Computed values

Q: What does r2SCAN give for amorphous MoN with one Mo atom replaced by Pt (average over sites) (remark: a learned potential made the glass)?
A: The Bader charge of Pt is 0.09 e, the Bader volume of Pt is 16.3 Å³, the magnetic moment of Pt is 0 μB and the distance from Pt to its nearest atom is 2.05 Å.

Task: estimate the r2SCAN on r2SCAN+rVV10 geometries result for a surface Pt atom (bonded to 9 Pt, and to O of the adsorbate; 0.1 Å above the adsorbate-free surface's top heavy atom) beside intact adsorbed HCOOH on bare Pt(111) (coverage 0.94 per nm²).
Answer: Bader charge of Pt (ground state) 0.14 e and Bader charge of Pt (with the core hole, counting its charge) 0.16 e

Q: What does r2SCAN give for amorphous Ta75Si25 with one Ta atom replaced by Pt (average over sites) (remark: a learned potential made the glass)?
A: The Bader charge of Pt is -1.82 e, the Bader volume of Pt is 21.5 Å³, the magnetic moment of Pt is 0 μB and the distance from Pt to its nearest atom is 2.39 Å.

Task: estimate the r2SCAN result for a Pt(Si) center in palladium silicide (space group P-62m, no. 189) (energetically preferred site among the inequivalent ones).
Answer: Bader charge of Pt -0.65 e, magnetic moment of Pt 0 μB, relaxation volume 12.2 Å³, shortest Pt-Si distance 2.50 Å and shortest Pt-Pd distance 2.60 Å

Task: estimate the r2SCAN result for an added Pt atom in titanium diboride (space group P6/mmm, no. 191) (on a B site, having kicked out the B atom).
Answer: Bader charge of Pt -1.65 e, magnetic moment of Pt 0 μB, relaxation volume 26.7 Å³, shortest Pt-B distance 1.98 Å and shortest Pt-Ti distance 2.49 Å